Simulation summary

rutile TiO2 (space group P42/mnm), vacancy of Ti, charge -1, spin 1/2, about C1 symmetry, nucleus: Ti with 6 O at 1.77 to 2.14 Å, 2.88 Å from the atom with the most spin by HSE06 (remark: this charge is never the stable one; the state is in doubt) => principal ⁴⁷Ti hyperfine value (smallest in size) 1.46 MHz, principal ⁴⁷Ti hyperfine value (middle in size) 1.93 MHz, principal ⁴⁷Ti hyperfine value (largest in size) 2.00 MHz, core-polarization part of the isotropic ⁴⁷Ti hyperfine coupling -0.12 MHz